Al diffusion along the Σ11 (113)[1-10] symmetric tilt grain boundary in bcc Mo was studied in RPBE (remark: the same calculation in r2SCAN missed its lab check), where its Al_Mo–V_Mo pair migration barrier along [11̄0] equals 1.49 eV, its Al_Mo–V_Mo pair migration barrier along [332̄] equals 1.71 eV, its aluminum interstitial or interstitialcy migration barrier in the [11̄0] direction equals 0.88 eV and its aluminum interstitial or interstitialcy migration barrier in the [332̄] direction equals 1.85 eV.
Znᵢ in diamond (C) was studied in DFT-r2SCAN, where its distance between Zn and its nearest neighbor C in the 0 charge state equals 1.70 angstrom, its distance between Zn and its nearest neighbor C in the -1 charge state equals 1.74 angstrom and its distance between Zn and its nearest neighbor C in the -2 charge state equals 1.75 angstrom.
Within harmonic transition-state theory on RPBE//rev-vdW-DF2, the reaction CHCCHCCHO* + O* → CHCCHCCO* + OH* on Rh(100) is found to have a log10 of the forward rate constant in s⁻¹ at 200 °C, per site at unit coverages of 3.9, a log10 of the forward rate constant in s⁻¹ at 300 °C, per site at unit coverages of 5.6, a log10 of the forward rate constant in s⁻¹ at 400 °C, per site at unit coverages of 6.8 and a log10(k_rev/s⁻¹) at 300 °C, per site at unit coverages of 1.5.
Within r²SCAN on HSE06 geometries, Be on Ga's site next to Fe on Ga's site in β-Ga2O3 in C2/m (charge -1, spin 5/2, on the Ga site with 4 O at a mean 1.84 Å and the Ga site with 6 O at a mean 2.00 Å, about C1 symmetry, nucleus: O with 2 Ga at 1.84 to 1.94 Å and 1 Fe at 1.94 Å, 1.94 Å from the atom with the most spin) (remark: in a test radical the isotropic part was over 25% off the all-electron value) is found to have a ¹⁷O hyperfine coupling (Axx + Ayy + Azz)/3 of -15.1 MHz and a uniaxial hyperfine constant b of the oxygen-17 nucleus (A∥ = a + 2b) of -2.57 MHz.